{"formula": "orthorhombic LaZn2", "sg": "Imma", "case": "at 6 GPa", "xc": "r²SCAN", "longest distance from Zn to its first shell of neighbours [Å]": 2.617, "change in volume [%]": -10.39}